Computed values

Crystal & Symmetry & Theory & Remark & Formation energy [eV per atom] \\
\hline
TiV2Ru & F-43m & MS1 & - & -0.3 \\
HIrS$_{2}$ & R3m, rhombohedral & DFT (LDA) & doubtful: it includes the strain energy of another functional's geometry & -0.4 \\